DFT results

Task: estimate the rev-vdW-DF2 result for SiH3 on silicon-terminated CoSi2(111) with a pre-existing 1,4-diisopropyl-1,4-diazabutadiene (iPr-DAD) coverage of 0.7 per nm² (1.49 nm² cell, iPr-dad: 1,4-diisopropyl-1,4-diazabutadiene).
Answer: total net Bader charge summed over the adsorbate atoms -0.02 e, ΔΦ (after minus before adsorption) 0.13 eV and highest harmonic vibrational frequency of the adsorbate 2054 cm⁻¹